At the vdW-DF-C09 level, orthorhombic Ti₃TaAl₈ [Imm2] (-1% equibiaxial strain in (010)) shows a N(E) within ~0.4 eV of EF of 0.460 states/eV per atom.
At the PBE level, klockmannite copper monoselenide [P6₃/mmc] (+0.75% equibiaxial strain in (0001)) shows a N(E) within ~0.4 eV of EF of 0.376 states/eV per atom, an E(ε) − E(0) of 1.150 meV per atom and an average in-plane stress (tensile positive) of 1.285 GPa.
At the PBE level, rhombohedral Sr₃Au₂ [R3̄] (+3.38% shear, axes [0001] and [112̄0]) shows a N(E) within ~0.4 eV of EF of 0.660 states/eV per atom, an E(ε) − E(0) of 1.291 meV per atom and a τ of 0.364 GPa.
According to r2SCAN, monoclinic IrPt₅GeSi₅ [Pm] has a N(E) within ~0.4 eV of EF of 0.140 states/eV per atom.
According to PBEsol, HfNb2Mo3N6 [P3m1] has a N(E) within ~0.4 eV of EF of 0.467 states/eV per atom.
At the PBEsol level, hexagonal Y₅Pb₃ [P6₃/mcm] (+3% equibiaxial strain in (101̄0), other strain components zero) shows a N(E) within ~0.4 eV of EF of 0.705 states/eV per atom, an E(ε) − E(0) of 21.28 meV per atom and an average in-plane stress (tensile positive) of 3.894 GPa.
At the PBE level, Ta6CN5 [P2/m] shows a N(E) within ~0.4 eV of EF of 0.377 states/eV per atom.
According to PBEsol, Be12Ta [I4/mmm] has a N(E) within ~0.4 eV of EF of 0.190 states/eV per atom.
At the r2SCAN level, Ga3Sb2N [Cc] (remark: doubtful) shows a N(E) within ~0.4 eV of EF of 0.041 states/eV per atom.
According to LDA, PtBi2 [P31m] has a N(E) within ~0.4 eV of EF of 0.413 states/eV per atom.
According to revPBE, cubic CoNi₃Si₈ [Pm3̄m] (+1% equibiaxial strain in (001)) (remark: doubtful) has a N(E) within ~0.4 eV of EF of 0.188 states/eV per atom.
At the PBEsol level, monoclinic PbRu₃O₈ [C2/m] (-2% strain applied along the [001] axis) shows a N(E) within ~0.4 eV of EF of 0.590 states/eV per atom, an E(ε) − E(0) of 1.384 meV per atom and an applied uniaxial stress (σ > 0 for tension) of -1.858 GPa.